Simulation summary

Q: What does r²SCAN+rVV10 give for YInSe3 (P3m1)?
A: The mean on-site force constant Φ_ii of Y is 131 N/m, the mean on-site force constant Φ_ii of In is 136 N/m and the mean on-site force constant Φ_ii of Se is 105 N/m.

Task: estimate the r²SCAN+U result for La2MnVO6 (P21/c).
Answer: mean on-site force constant Φ_ii of La 170 N/m, mean on-site force constant Φ_ii of Mn 168 N/m, mean on-site force constant Φ_ii of V 327 N/m and mean on-site force constant Φ_ii of O 144 N/m